Computed values

a-HfO2 (6.7 OH/nm²), reaction O-H* + HfCp(NMe2)3 → O-Hf(C5H5)(NMe2)2* + HNMe2 (HfCp(NMe2)3 = (cyclopentadienyl)tris(dimethylamido)hafnium) at a full inhibitor layer of hexafluoroacetylacetone (enol) (bound by Hhfac + OH* → C5HO2F6* + H2O; 2.5 per nm²), less one molecule per cell,, 1.19 nm² cell | r2SCAN+rVV10 (remark: not checked against measurements; one patch of a glass that a learned potential made; the reference layer relaxed to a lower form) | reaction energy (from the separated reactants to the adsorbed products): -1.20 eV | reaction energy (from the separated reactants to the separated products): -0.32 eV
gaseous TiClBr, name: bromochlorotitanium | r2SCAN-D4//ωB97X-D3(BJ) (remark: not checked against measurements) | adiabatic ionization energy: 7.86 eV | vertical electron affinity: 1.19 eV
clean NiAl(110), surface Ni atom (bonded to 6 Al and 4 Ni, and to N of the adsorbate; 0.1 Å below the adsorbate-free surface's top heavy atom) beside intact adsorbed NH, coverage 1.08 per nm² | r2SCAN+rVV10 | shortest bond length Ni-Al: 2.41 Å | longest bond length Ni-Al: 2.61 Å | shortest bond length Ni-Ni: 2.69 Å | longest bond length Ni-Ni: 2.93 Å | bond length Ni-N (to the adsorbate): 1.96 Å
vapor-phase elimination of atomic H from CF3OCHF2 to give CF3OCF2, parent molecule: difluoromethyl trifluoromethyl ether | PBE0-D3(BJ)//ωB97X-D3(BJ) (remark: not checked against measurements) | bond dissociation energy at 0 K: 4.24 eV
[MoOF2(OH)3]²⁻ anion in water, octahedral, doublet | B3LYP-D4/C-PCM with no outer waters | O-H bond length of the most positive H: 0.970 Å | zero-point energy: 117.2 kJ/mol | coordination number of Mo: 6
gaseous WOF4, 10 Pa in 100 Pa of N2 | ωB97M(2)//PBE0-D3(BJ) (remark: not checked against measurements) | log10 of the equilibrium fraction of formula units that are monomers (100 °C): 0.0 | log10 of the equilibrium fraction of formula units that are monomers (200 °C): 0.0 | log10 of the equilibrium fraction of formula units that are monomers (300 °C): 0.0 | log10 of the equilibrium fraction of formula units that are monomers (400 °C): 0.0
substrate-free ZrO2 film 5 cation layers thick, cut parallel to the (101) plane of the tetragonal P42/nmc crystal, indexed on a 3.6 × 3.6 × 5.2 Å cell, with 3 NH3 taken up on each face per 45 Å² cell | LDA on r2SCAN+rVV10 geometries (remark: not checked against measurements) | energy of the crystal that it was cut from relative to the bulk monoclinic (P21/c) phase: 54.7 meV per cation
gaseous Mo(NtBu)Me⁺, triplet, cation of: (tert-butylimido)(methyl)molybdenum | B2GP-PLYP-D3(BJ)//ωB97X-D3(BJ) (remark: the singlet is spin-contaminated, so the true gap is probably about twice this; spin-contaminated) | electronic energy of the singlet relative to the triplet: 0.07 eV
amorphous SiO2 with 4.1 OH per nm², band of the wag of CH2 bonded to C and Si (one mode per cell) at the reacting site after the step O-H* + Si(nPr)Cl3 → O-Si(nPr)Cl2* + HCl, 1.5 nm² cell | r2SCAN+rVV10 (remark: not checked against measurements; one small patch, and a learned potential made the glass; the product may have lower forms) | infrared intensity (per cell, field normal to the surface): 12 km/mol
CuAu-I GaAlAs2, Ti_i, an ordered alloy | DD-RSH-CAM (remark: a lower state may be missing; this method missed its lab check) | highest stable charge: 2 e | lowest stable charge: 0.00 e
cyclo[CH(SiCl2)CHCHCHCH]* + * → cyclo[CH(SiCl)CHCHCHCH]* + Cl* on NiSi(111) (Ni/Si-terminated) | RPBE//rev-vdW-DF2 (remark: the top lies below the separated reactants or products) | activation barrier from the adsorbed reactant: -0.08 eV
reaction of [Au(H2O)2]⁺ with C3H4N2 in water to give [Au(C3H4N2)(H2O)]⁺ and H2O, ligand, in any protonation state: imidazole | PBE0-D3(BJ)/SMD//B3LYP-D4 with 12 explicit outer waters (remark: the same calculation in ωB97M-V/SMD missed its lab check; the method's mean absolute error on like measurements is 2.2 log units) | log10 of the binding constant at 25 °C: 9.3
surface-bound CH3I on silicon-terminated NiSi2(111) | optB88-vdW//rev-vdW-DF2 (remark: the same calculation in rev-vdW-DF2 missed its lab check on binding energies) | harmonic free energy of adsorption at 10 Pa (200 °C): 0.66 eV | harmonic free energy of adsorption at 10 Pa (300 °C): 0.87 eV | harmonic free energy of adsorption at 10 Pa (400 °C): 1.08 eV
amorphous In-Zn oxide (In:Zn = 1:5), Zn atom (bonded to 4 O; 1.86 Å from the defect) at an O vacancy (charge +2; the missing O was bonded to 4 Zn; nearest metals Zn at 1.9 Å, Zn at 2.3 Å, Zn at 2.3 Å, Zn at 2.6 Å and Zn at 3.1 Å) | LAK on r2SCAN geometries (remark: such values missed their lab check; a learned potential made the glass) | quadrupole coupling C_Q of ⁶⁷Zn: -35.2 MHz
a-Al2O3 (7.2 OH/nm²), C atom (bonded to 3 H and Si) of intact adsorbed SiMeCl3, coverage 0.90 per nm² | HSE06 ΔSCF on r2SCAN+rVV10 geometries (remark: not checked against measurements; one small patch, and a learned potential made the glass; the surface is metastable, as it has a lower form; at best metastable, as a reacted form is lower; a bond of the surface opens) | core-level C 1s binding-energy shift (relative to C bonded to 3 H and Si in gaseous SiMeCl3): -1.77 eV
C1 Si1 in F-43m, substitutional Tl on the Si site at the (111) intrinsic stacking fault, charge -1, relative to its site in the bulk on the polar fault's lower-energy side | r2SCAN (VASP) (remark: not checked against measurements; uncertain by about 0.01 eV from the potential step across the fault) | site energy (0.3 Å from the fault's middle towards the cation face, in hexagonal stacking): 0.098 eV | site energy (2.2 Å from the fault's middle towards the anion face, in hexagonal stacking): -0.032 eV | site energy (2.8 Å from the fault's middle towards the cation face, in cubic stacking): 0.264 eV | site energy (4.7 Å from the fault's middle towards the anion face, in cubic stacking): -0.006 eV | site energy (12.3 Å from the fault's middle towards the anion face, in cubic stacking): -0.001 eV
α-Si3N4 in P31c, Y_Si, on the 6c site with 4 N neighbours at a mean 1.74 Å | G0W0 from r2SCAN + r2SCAN relaxation energies (remark: a charge may not be stable; an unsure finite-size correction; the carriers may be the host's own; less sure for a partly filled d or f shell; the host's gap may be too narrow; not converged with the cell's size; not checked against measurements) | transition level above valence band (+3/+2): 0.24 eV
the gas-phase dissociative ionization e⁻ + nBuOH → CH3CH2CH2CH2O⁺ (rearranged) + H + 2 e⁻, parent molecule: 1-butanol | B2GP-PLYP-D3(BJ)//ωB97X-D3(BJ) (remark: this method's mean absolute error is over its lab check's limit) | thermochemical threshold energy at 0 K: 10.36 eV
adsorbate-free Ru(0001), band of the C-H stretch of CH3 bonded to N (the lower in wavenumber of 2 such; 2 modes per cell) at the reacting site before the step NMe2* + H* → HNMe2 (earlier: HNMe2 dissociates at a bond to H), 1.0 nm² cell | r2SCAN+rVV10 (remark: such values missed their lab check in r2SCAN+rVV10) | harmonic wavenumber (intensity-weighted mean): 2795 cm-1 | anharmonic wavenumber (Morse estimate): 2643 cm-1 | harmonic wavenumber with D in place of H: 2033 cm-1
Ag_n cluster (n = 3) on a clean wurtzite ZnO(10-10) slab, unreacted with the surface | rev-vdW-DF2 (remark: the same calculation in r2SCAN+rVV10 missed its lab check) | energy of the heaped or upright form less the flat-lying form: 0.24 eV
substitutional N at the O site in amorphous InGaZnO4, at an O site originally bonded to Ga at 1.81 Å, Zn at 2.00 Å, In at 2.10 Å | HSE06 (relaxed in HSE06) (remark: a learned potential made the glass; not checked against measurements, and a related check on crystals missed; the RPA puts such levels lower in energy; one site in one model) | transition level below conduction band (+1/-1): 0.76 eV
H-terminated Si(100)-(2×1) (one H per dimer atom) vs. a-SiO2 (4.1 OH/nm²), initial uptake of HfCl4 with no inhibitor, precursor at 10 Pa | transition-state theory on optB88-vdW//r2SCAN+rVV10 (no better than guessing on published processes) (remark: r2SCAN+rVV10 missed its lab check on sticking probabilities; first steps on ideal surfaces, not a film's selectivity; one patch of a glass that a learned potential made; the limits are for a further step that takes 1 s or no time; the slab has a lower form; this approach missed its lab check on selectivity) | lower limit of log10 of the uptake rate on H-terminated Si over that on SiO2 (150 °C): -18.9 | lower limit of log10 of the uptake rate on H-terminated Si over that on SiO2 (250 °C): -16.1 | lower limit of log10 of the uptake rate on H-terminated Si over that on SiO2 (350 °C): -14.2 | upper limit of log10 of the uptake rate on H-terminated Si over that on SiO2 (150 °C): -12.3 | upper limit of log10 of the uptake rate on H-terminated Si over that on SiO2 (250 °C): -10.8 | upper limit of log10 of the uptake rate on H-terminated Si over that on SiO2 (350 °C): -9.7
Co substituting for Ru at the Σ5 (310)[001] symmetric tilt grain boundary in CsCl-type RuAl, one solute atom per 0.84 nm² | r²SCAN (remark: not checked against measurements) | segregation energy from a substitutional site in bulk RuAl (negative if bound) (most stable site): -0.14 eV
clean molybdenum (110) surface, butanal adsorbed, 1.12 nm² cell, gas at 10 Pa | transition-state theory on r2SCAN+rVV10 | log10 of the equilibrium fractional coverage by the intact molecule, ignoring reactions (250 °C): 0.0